Q: What does a calculation of effective masses (r2SCAN on HSE06's structure, without spin-orbit coupling) give for cristobalite-type BPO4 (space group I-4)?
A: The mean hole mass is 5.42 mₑ, the density-of-states mass of the electrons is 0.57 mₑ, the electron mass in the lightest direction is 0.57 mₑ, the electron mass in the heaviest direction is 0.58 mₑ, the electrons' distance to the next band at their edge is 1.32 eV and the density-of-states mass of the holes is 15.02 mₑ.

Task: estimate the r2SCAN+rVV10, averaged at 300 K result for Tl2MgHfSe4 (space group C2/c).
Answer: mean hole mass 0.26 mₑ

Q: What does r2SCAN, averaged at 300 K give for Sn2SeI2 (space group R-3m)?
A: The mean hole mass is 0.26 mₑ.

Task: estimate the r2SCAN+rVV10, averaged at 300 K result for CaSb2S3I2 (space group C2/m).
Answer: mean hole mass 2.79 mₑ

Q: What does a calculation of effective masses (r2SCAN on HSE06's structure, without spin-orbit coupling) give for LuCu3Se2I2 (space group R3m)?
A: The mean hole mass is 1.199 mₑ, the density-of-states mass of the electrons is 0.44 mₑ, the electron mass in the lightest direction is 0.274 mₑ, the electron mass in the heaviest direction is 1.539 mₑ, the electrons' distance to the next band at their edge is 1.09 eV and the density-of-states mass of the holes is 2.15 mₑ.

Task: estimate the r2SCAN+D4, averaged at 300 K result for CuHgSeBr (space group Pmma).
Answer: mean hole mass 2.14 mₑ

Q: What does r2SCAN+D4, averaged at 300 K give for HgI2 (space group P-3m1)?
A: The mean hole mass is 0.86 mₑ.
As measured, HgI2 (phase not stated) has a hole mass of 1.025 m_e (in the basal plane, polaron mass, at 5 K or lower, cyclotron resonance).

Q: What does r2SCAN+rVV10, averaged at 300 K give for HgScGaI6 (space group P312)?
A: The mean hole mass is 0.92 mₑ.

Task: estimate the a calculation of effective masses (r2SCAN on HSE06's structure, without spin-orbit coupling) result for ZnGeTeO6 (space group P312).
Answer: mean hole mass 3.97 mₑ, density-of-states mass of the electrons 0.29 mₑ, electron mass in the lightest direction 0.28 mₑ, electron mass in the heaviest direction 0.33 mₑ, electrons' distance to the next band at their edge 3.90 eV and density-of-states mass of the holes 12.74 mₑ

Task: estimate the r2SCAN, averaged at 300 K result for TlBiS2 (space group P6_3/mmc).
Answer: mean hole mass 0.26 mₑ

Task: estimate the r2SCAN+rVV10, averaged at 300 K result for BaSnF4 (space group P4/nmm).
Answer: mean hole mass 2.51 mₑ

Q: What does r2SCAN, averaged at 300 K give for LiZnSbO4 (space group Imma)?
A: The mean hole mass is 3.03 mₑ.

Task: estimate the r2SCAN, averaged at 300 K result for LiMg4BiSb2 (space group R-3m).
Answer: mean hole mass 0.35 mₑ

Task: estimate the r2SCAN+D4, averaged at 300 K result for Hg2AsCl (space group Pmma).
Answer: mean hole mass 0.33 mₑ

Task: estimate the r2SCAN+D4, averaged at 300 K result for AgCuI2 (space group P-4m2).
Answer: mean hole mass 0.91 mₑ

Q: What does r2SCAN+rVV10, averaged at 300 K give for Cd(OH)2 (space group P-3m1)?
A: The mean hole mass is 1.20 mₑ.